Computed values

CoCu₂Al₄(11-20) surface (R-3m), 4.1 Å thin film by r²SCAN (remark: doubtful) => density of states within about 0.2 eV of the Fermi level 0.411 states/eV per atom
CaY2Cu2Al7 (R-3m) by r²SCAN => lattice constant a 5.514 Å, lattice constant c 25.37 Å
Na2LiCoH6 (Fm-3m), (110) surface, 9.9 Å film by DFT-LDA (remark: doubtful: it includes the strain energy of another functional's geometry) => surface energy 0.7 J/m²
SbP5 (P21/m), (001) surface, 10.8 Å film by r²SCAN => mean distance to the nearest neighbour 2.261 Å, distance between the film's outermost nuclei 10.72 Å, shortest distance between two atoms 2.187 Å
Sr5PtAg2 (C2/c), Cd substituting for Ag, 12.5% Cd by r²SCAN => lattice constant a 18.45 Å, lattice constant b 7.589 Å, lattice constant c 8.444 Å, mean distance from the doped site to its 8 nearest neighbours 3.515 Å, change in volume per atom 0.755 %
Cs2AlH3F2 (Amm2) by r²SCAN => shear modulus (Hill average) 14.62 GPa, Young's modulus (Hill average) 36.19 GPa, energy of mixing from Cs2AlF5 and Cs2AlH5 in the P4/mmm structure 17.58 meV/atom, Poisson's ratio (Hill average) 0.238, longitudinal speed of sound in a polycrystal 3.539 km/s, transverse speed of sound in a polycrystal 2.076 km/s
IrPdZnSn (I-4m2), (100) surface, 12.4 Å film by r²SCAN => mean distance to the nearest neighbour 2.657 Å, distance between the film's outermost nuclei 11.00 Å, shortest distance between two atoms 2.551 Å
SrCuAs (P-6m2) by GGA-PBEsol => density of states within about 0.2 eV of the Fermi level 0.250 states/eV per atom, mean Fermi velocity 3.502 10⁵ m/s, shear modulus (Hill average) 42.26 GPa, Young's modulus (Hill average) 104.3 GPa, elastic constant C11 148.5 GPa, elastic constant C12 47.98 GPa